Simulation summary

compound; system; method; remark; result
CHCHCHCHCH* + O* -> CHCHCCHCH* + OH* on Rh (100); -; harmonic transition-state theory on RPBE//rev-vdW-DF2; -; "log10 of the forward rate constant in s⁻¹ at 200 °C, per site at unit coverages 0.3; log10 of the forward rate constant in s⁻¹ at 300 °C, per site at unit coverages 2.6; log10 of the forward rate constant in s⁻¹ at 400 °C, per site at unit coverages 4.2; log10 of the reverse rate coefficient in s⁻¹ per surface site at 300 °C, for unit coverages of the reacting species -1.9"
reaction TiCpCl3* → TiCpCl2* + Cl* on Si-terminated C54-TiSi2(111) precovered with 8.8 Cl per nm²; 1.36 nm² cell; harmonic transition-state theory on r2SCAN+rVV10//rev-vdW-DF2; "the same calculation in rev-vdW-DF2 missed its lab check on clean surfaces' barriers; the surface itself rearranges; the layer rearranges into a lower form than its reference; the layer has a lower arrangement that the search missed; counts from the reactant's rearranged layer; the top may be too high, as its layer is in a higher form than the reactant's; the search may have missed a lower arrangement of the layer; may include a further rebuilding of the surface; no saddle, and the path may rise further; may be too fast, as any rise to the separated fragments isn't counted"; "log₁₀ of the forward rate constant k_f (s⁻¹) at 200 °C -11.7; log₁₀ of the forward rate constant k_f (s⁻¹) at 300 °C -7.7; log₁₀ of the forward rate constant k_f (s⁻¹) at 400 °C -4.9"
surface reaction SiHBr2_ads → SiHBr_ads + Br_ads on tetragonal MoSi2(110) terminated by both Mo and Si atoms; -; harmonic transition-state theory on optB88-vdW//rev-vdW-DF2; "the same calculation in rev-vdW-DF2 missed its lab check on barriers; the saddle has no imaginary mode on a rigid slab; the saddle is mainly another motion than the bond's breaking"; "log₁₀ of the forward rate constant k_f (s⁻¹) at 200 °C 10.4; log₁₀ of the forward rate constant k_f (s⁻¹) at 300 °C 10.8; log₁₀ of the forward rate constant k_f (s⁻¹) at 400 °C 11.1; log10 of the reverse rate coefficient in s⁻¹ per surface site at 300 °C, for unit coverages of the reacting species 10.1"
reaction Ir(MeCp)(chd)* → Ir(cyclo[C(CH2)CHCHCHCH])(chd)* + H* on Ir(211) precovered with 7.7 NH per nm²; 1.82 nm² cell, chd: 1,3-cyclohexadiene; harmonic transition-state theory on RPBE//rev-vdW-DF2; "an adsorbate's ring lies on the surface, and has nearly left its metal; may be too fast, as any rise to the separated fragments isn't counted; the reactant is unbound in this method, so this means little"; "log₁₀ of the forward rate constant k_f (s⁻¹) at 200 °C 2.2; log₁₀ of the forward rate constant k_f (s⁻¹) at 300 °C 4.1; log₁₀ of the forward rate constant k_f (s⁻¹) at 400 °C 5.4"
reaction CH3OH* → CH3* + OH* on Ru(0001) precovered with 1.9 (Cp) per nm²; 1.59 nm² cell; harmonic transition-state theory on rev-vdW-DF2; this method missed its lab check on clean surfaces' barriers; "log₁₀ of the forward rate constant k_f (s⁻¹) at 200 °C -2.6; log₁₀ of the forward rate constant k_f (s⁻¹) at 300 °C 0.2; log₁₀ of the forward rate constant k_f (s⁻¹) at 400 °C 2.2; log10 of the reverse rate coefficient in s⁻¹ per surface site at 300 °C, for unit coverages of the reacting species -8.1; log₁₀ of the reaction probability per gas-surface collision at 300 °C, without blocking by the layer -11.1"
decomposition of surface-bound CH2C(C)C(C)CH2 to 2 surface-bound CH2CC fragments on aluminum/ruthenium-terminated RuAl(110); -; harmonic transition-state theory on optB88-vdW//rev-vdW-DF2; the same calculation in rev-vdW-DF2 missed its lab check on barriers; "log₁₀ of the forward rate constant k_f (s⁻¹) at 200 °C 4.3; log₁₀ of the forward rate constant k_f (s⁻¹) at 300 °C 6.0; log₁₀ of the forward rate constant k_f (s⁻¹) at 400 °C 7.2; log10 of the reverse rate coefficient in s⁻¹ per surface site at 300 °C, for unit coverages of the reacting species 8.3"
reaction ZrF4* + Si* → ZrF3* + SiF* on Si-terminated ZrSi2(021) (axes c < a < b); -; harmonic transition-state theory on r2SCAN+rVV10//rev-vdW-DF2; "the same calculation in rev-vdW-DF2 missed its lab check on barriers; the saddle is only one stage's, and another may be higher; DFT didn't follow the whole path"; "log10 of the forward rate constant in s⁻¹ at 200 °C, per site at unit coverages 5.9; log10 of the forward rate constant in s⁻¹ at 300 °C, per site at unit coverages 7.3; log10 of the forward rate constant in s⁻¹ at 400 °C, per site at unit coverages 8.4; log10 of the reverse rate coefficient in s⁻¹ per surface site at 300 °C, for unit coverages of the reacting species 4.9"
dissociation of adsorbed MoF6 into adsorbed MoF5 and F on O-precovered Mo(110) (10.7 O atoms per nm²); 1.12 nm² cell; harmonic transition-state theory on rev-vdW-DF2; "this method missed its lab check on clean surfaces' barriers; the layer rearranges into a higher form than its reference, and a lower one may exist; an adsorbed state may be short-lived; the layer has a lower arrangement that the search missed"; "log₁₀ of the forward rate constant k_f (s⁻¹) at 200 °C 9.0; log₁₀ of the forward rate constant k_f (s⁻¹) at 300 °C 9.7; log₁₀ of the forward rate constant k_f (s⁻¹) at 400 °C 10.1"
splitting of chemisorbed CH3CHCH2 into adsorbed CH3CHCH and a hydrogen adatom on Al-terminated Ni2Al3(10-11); -; harmonic transition-state theory on optB88-vdW//rev-vdW-DF2; the same calculation in rev-vdW-DF2 missed its lab check on barriers; "log₁₀ of the forward rate constant k_f (s⁻¹) at 200 °C 1.2; log₁₀ of the forward rate constant k_f (s⁻¹) at 300 °C 3.4; log₁₀ of the forward rate constant k_f (s⁻¹) at 400 °C 4.9; log10 of the reverse rate coefficient in s⁻¹ per surface site at 300 °C, for unit coverages of the reacting species 5.3; log₁₀ of the surface reaction probability per collision from the gas phase at 300 °C -0.3"
the reaction P(CH3)2* → PCH3* + CH3* on Al/Cu-terminated θ-CuAl2(101); -; harmonic transition-state theory on r2SCAN+rVV10//rev-vdW-DF2; "the same calculation in rev-vdW-DF2 missed its lab check on barriers; the surface itself rearranges"; "log₁₀ of the forward rate constant k_f (s⁻¹) at 200 °C -4.7; log₁₀ of the forward rate constant k_f (s⁻¹) at 300 °C -1.7; log₁₀ of the forward rate constant k_f (s⁻¹) at 400 °C 0.4; log10 of the reverse rate coefficient in s⁻¹ per surface site at 300 °C, for unit coverages of the reacting species -2.8"
the reaction NH3* + Cl* → NH2* + HCl* on Al/Cu-terminated η2-CuAl(001) (axes b < c < a); -; harmonic transition-state theory on rev-vdW-DF2; "this method missed its lab check on barriers; a lower minimum lies just before the saddle"; "log10 of the forward rate constant in s⁻¹ at 200 °C, per site at unit coverages -4.9; log10 of the forward rate constant in s⁻¹ at 300 °C, per site at unit coverages -1.9; log10 of the forward rate constant in s⁻¹ at 400 °C, per site at unit coverages 0.2"
Ni(CH2CHCH2)2* → Ni(CH2CHCH2)(CH2CCH2)* + H* on the Ni-terminated δ-Ni2Si(100) surface (b < a < c setting) with 4.8 I/nm² preadsorbed; 1.05 nm² cell; harmonic transition-state theory on rev-vdW-DF2; "this method missed its lab check on clean surfaces' barriers; close to its periodic image, so may depend on the cell's size; the barrier may be too high, as the path starts above the reactants' lowest state; the layer rearranges into a higher form than its reference, and a lower one may exist; may be too fast, as any rise to the separated fragments isn't counted"; "log₁₀ of the forward rate constant k_f (s⁻¹) at 200 °C -2.0; log₁₀ of the forward rate constant k_f (s⁻¹) at 300 °C 0.5; log₁₀ of the forward rate constant k_f (s⁻¹) at 400 °C 2.3"
the reaction CH3CH(CH3)NCCH3* → CH3CH(CH2)NCCH3* + H* on Co/Si-terminated CoSi2(110); -; harmonic transition-state theory on RPBE//rev-vdW-DF2; -; "log₁₀ of the forward rate constant k_f (s⁻¹) at 200 °C 3.2; log₁₀ of the forward rate constant k_f (s⁻¹) at 300 °C 4.9; log₁₀ of the forward rate constant k_f (s⁻¹) at 400 °C 6.0; log10 of the reverse rate coefficient in s⁻¹ per surface site at 300 °C, for unit coverages of the reacting species 8.5"
the reaction SiHI2* → SiHI* + I* on Si/Ti-terminated Ti5Si3(0001); -; harmonic transition-state theory on optB88-vdW//rev-vdW-DF2; "the same calculation in rev-vdW-DF2 missed its lab check on barriers; the program warned about an electronic state; further bonds break past the saddle"; "log₁₀ of the forward rate constant k_f (s⁻¹) at 200 °C 4.0; log₁₀ of the forward rate constant k_f (s⁻¹) at 300 °C 5.5; log₁₀ of the forward rate constant k_f (s⁻¹) at 400 °C 6.6; log10 of the reverse rate coefficient in s⁻¹ per surface site at 300 °C, for unit coverages of the reacting species -5.8"
the reaction Ta((CH3)3CN)(N(CH3)2)3(NH)* → Ta((CH3)3CN)(N(CH3)2)2(NH)* + N(CH3)2* on N-terminated ε-TaN(10-11); -; harmonic transition-state theory on optB88-vdW//rev-vdW-DF2; the same calculation in rev-vdW-DF2 missed its lab check on barriers; "log₁₀ of the forward rate constant k_f (s⁻¹) at 200 °C 5.0; log₁₀ of the forward rate constant k_f (s⁻¹) at 300 °C 6.4; log₁₀ of the forward rate constant k_f (s⁻¹) at 400 °C 7.3; log10 of the reverse rate coefficient in s⁻¹ per surface site at 300 °C, for unit coverages of the reacting species -7.9"
the reaction Al(Me-amd)Cl2* → Al(Me-amd)Cl* + Cl* on Al-terminated NiAl(100); Me-amd: N,N'-dimethylacetamidinate; harmonic transition-state theory on r2SCAN+rVV10//rev-vdW-DF2; the same calculation in rev-vdW-DF2 missed its lab check on barriers; "log₁₀ of the forward rate constant k_f (s⁻¹) at 200 °C 7.6; log₁₀ of the forward rate constant k_f (s⁻¹) at 300 °C 8.6; log₁₀ of the forward rate constant k_f (s⁻¹) at 400 °C 9.3; log10 of the reverse rate coefficient in s⁻¹ per surface site at 300 °C, for unit coverages of the reacting species 7.5; log₁₀ of the surface reaction probability per collision from the gas phase at 300 °C 0.0"
dissociation of adsorbed ZrHBr3 into ZrBr3* and H* on Al-terminated ZrAl3(110) (D0₂₃ structure); -; harmonic transition-state theory on RPBE//rev-vdW-DF2; -; "log₁₀ of the forward rate constant k_f (s⁻¹) at 200 °C 7.6; log₁₀ of the forward rate constant k_f (s⁻¹) at 300 °C 8.6; log₁₀ of the forward rate constant k_f (s⁻¹) at 400 °C 9.4; log10 of the reverse rate coefficient in s⁻¹ per surface site at 300 °C, for unit coverages of the reacting species 12.2"
decomposition of SiBrI2* to SiI2* and Br* on the Sc/Si-terminated (010) surface of ScSi indexed with c < a < b; -; harmonic transition-state theory on r2SCAN+rVV10//rev-vdW-DF2; "the same calculation in rev-vdW-DF2 missed its lab check on barriers; the saddle is mainly another motion than the bond's breaking; a reactant or product has no intact minimum; further bonds break past the saddle"; "log₁₀ of the forward rate constant k_f (s⁻¹) at 200 °C 12.2; log₁₀ of the forward rate constant k_f (s⁻¹) at 300 °C 12.2; log₁₀ of the forward rate constant k_f (s⁻¹) at 400 °C 12.2"
MoOCl4* → MoCl4* + O* on Mo-precovered, Si-terminated Mo3Si(110) (17.7 Mo/nm²); 1.35 nm² cell; harmonic transition-state theory on optB88-vdW//rev-vdW-DF2; "the same calculation in rev-vdW-DF2 missed its lab check on clean surfaces' barriers; an adsorbed state may be short-lived; it may split as it lands; the saddle has no imaginary mode on a rigid slab; may be too fast, as any rise to the separated fragments isn't counted; a reactant or product has no intact minimum"; "log₁₀ of the forward rate constant k_f (s⁻¹) at 200 °C 10.8; log₁₀ of the forward rate constant k_f (s⁻¹) at 300 °C 11.1; log₁₀ of the forward rate constant k_f (s⁻¹) at 400 °C 11.3"
NiSi(010) surface step CH3CCHC(CH2)O(ad) → CH2CCHC(CH2)O(ad) + H(ad) (Ni/Si-terminated, cell edges b < a < c); -; harmonic transition-state theory on optB88-vdW//rev-vdW-DF2; the same calculation in rev-vdW-DF2 missed its lab check on barriers; "log₁₀ of the forward rate constant k_f (s⁻¹) at 200 °C 3.5; log₁₀ of the forward rate constant k_f (s⁻¹) at 300 °C 5.1; log₁₀ of the forward rate constant k_f (s⁻¹) at 400 °C 6.2; log10 of the reverse rate coefficient in s⁻¹ per surface site at 300 °C, for unit coverages of the reacting species 5.1"
SiH3CH3_ad → CH3_ad + SiH3_ad on Br-precovered TaSi2(10-12) (Si-term., 7.9 Br_ad/nm²); 1.53 nm² cell; harmonic transition-state theory on RPBE//rev-vdW-DF2; "the surface itself rearranges; an adsorbed state may be short-lived; the layer has a lower arrangement that the search missed; the layer rearranges into a higher form than its reference, and a lower one may exist; may include a further rebuilding of the surface; the reactant is unbound in this method, so this means little"; "log₁₀ of the forward rate constant k_f (s⁻¹) at 200 °C -41.3; log₁₀ of the forward rate constant k_f (s⁻¹) at 300 °C -32.3; log₁₀ of the forward rate constant k_f (s⁻¹) at 400 °C -25.9"
the reaction Hf(N(CH3)2)2Cp(NH)* → Hf(HN(CH3)2)(N(CH3)2)CpN* on Hf/N-terminated HfN(100); -; harmonic transition-state theory on optB88-vdW//rev-vdW-DF2; "the same calculation in rev-vdW-DF2 missed its lab check on barriers; the barrier may be far too high, as the path may not begin at the reactant's lowest pose; further bonds break past the saddle"; "log₁₀ of the forward rate constant k_f (s⁻¹) at 200 °C -10.8; log₁₀ of the forward rate constant k_f (s⁻¹) at 300 °C -6.5; log₁₀ of the forward rate constant k_f (s⁻¹) at 400 °C -3.4; log₁₀ of the backward rate constant k_b (s⁻¹) at 300 °C 1.5"
W(CH3)6* → W(CH3)5* + CH3* on tetragonal WSi2(112) (Si-terminated) with 6.4 Cl/nm² preadsorbed; 1.24 nm² cell; harmonic transition-state theory on r2SCAN+rVV10//rev-vdW-DF2; "the same calculation in rev-vdW-DF2 missed its lab check on clean surfaces' barriers; the surface itself rearranges; an adsorbed state may be short-lived; only a state on top of the layer, and a chemisorbed one may have been missed; the layer has a lower arrangement that the search missed; the layer rearranges into a higher form than its reference, and a lower one may exist; may include a further rebuilding of the surface; no saddle, as the path falls straight to the products; may be too fast, as any rise to the separated fragments isn't counted; further bonds break past the saddle"; "log₁₀ of the forward rate constant k_f (s⁻¹) at 200 °C 11.7; log₁₀ of the forward rate constant k_f (s⁻¹) at 300 °C 11.7; log₁₀ of the forward rate constant k_f (s⁻¹) at 400 °C 11.6"